Calculated properties

Task: estimate the DFT-r2SCAN result for an In atom (bonded to 5 O; 3.64 Å from the defect) at an O vacancy holding two H (charge +2; as one H on metal and a hydroxyl; the missing O was bonded to 2 In and 2 Ga; nearest metals Ga at 1.8 Å, In at 2.4 Å, Ga at 2.4 Å, In at 2.4 Å and Ga at 3.4 Å) in amorphous In-Ga-O with In:Ga = 3:1 (remark: such values missed their lab check, which had only other elements; a learned potential made the glass).
Answer: C_Q (e²qQ/h) of ¹¹⁵In 158 MHz and asymmetry η<sub>Q</sub> of the quadrupole coupling tensor 0.79

Q: What does DFT-r2SCAN give for an In atom (bonded to 6 O; 3.69 Å from the defect) at interstitial H (charge -1; as H on metal; nearest metals In at 1.9 Å, In at 2.8 Å, In at 2.8 Å, In at 3.1 Å and In at 3.5 Å) in amorphous In<sub>2</sub>O<sub>3</sub> (remark: such values missed their lab check, which had only other elements; a learned potential made the glass; usually not the lowest form at this charge; the sign means little, as η is near 1)?
A: The C_Q (e²qQ/h) of ¹¹⁵In is 74 MHz and the asymmetry η<sub>Q</sub> of the quadrupole coupling tensor is 0.95.